[HSE06 hybrid DFT] zinc-blende gallium(III) phosphide, V_P–Cd_Ga center, charge +1, spin 1/2, about Cs symmetry, nucleus: Ga with 3 P at 2.32 Å, with the most spin, mean of 2 alike (remark: this charge is never the stable one; the isotropic part lacks core polarization): principal value of A(⁶⁹Ga) closest to zero = 53.5 MHz, intermediate-magnitude principal value of the ⁶⁹Ga hyperfine tensor = 53.7 MHz, ⁶⁹Ga A-tensor eigenvalue of largest magnitude = 154 MHz
[HSE06 hybrid DFT] β-Ga2O3 [C2/m], Be on Ga's site, charge 0, spin 1/2, on the Ga site with 4 O at a mean 1.84 Å, about Cs symmetry, nucleus: Ga with 4 O at 1.83 to 1.88 Å, 4.38 Å from the atom with the most spin (remark: the isotropic part lacks core polarization): principal value of A(⁶⁹Ga) closest to zero = -2.16 MHz, intermediate-magnitude principal value of the ⁶⁹Ga hyperfine tensor = -2.64 MHz, ⁶⁹Ga A-tensor eigenvalue of largest magnitude = -2.88 MHz
[HSE06 hybrid DFT] wurtzite gallium(III) nitride [#186], Mn_Ga–B_Ga center, charge +2, spin 1, about Cs symmetry, nucleus: Ga with 4 N at 1.94 to 2.02 Å, 3.18 Å from the atom with the most spin, mean of 2 alike (remark: the isotropic part lacks core polarization): principal value of A(⁶⁹Ga) closest to zero = 23.5 MHz, intermediate-magnitude principal value of the ⁶⁹Ga hyperfine tensor = 23.8 MHz, ⁶⁹Ga A-tensor eigenvalue of largest magnitude = 28.5 MHz
[HSE06 hybrid DFT] zinc-blende gallium(III) arsenide [#216], V_As–B_Ga center, charge 0, spin 1/2, about Cs symmetry, nucleus: Ga with 3 As at 2.50 to 2.62 Å and 1 Ga at 2.86 Å, 4.15 Å from the atom with the most spin, mean of 2 alike (remark: this charge is never the stable one; rough, as it's sensitive to the k-mesh; the isotropic part lacks core polarization): principal value of A(⁶⁹Ga) closest to zero = 52.8 MHz, intermediate-magnitude principal value of the ⁶⁹Ga hyperfine tensor = 54.4 MHz, ⁶⁹Ga A-tensor eigenvalue of largest magnitude = 57.9 MHz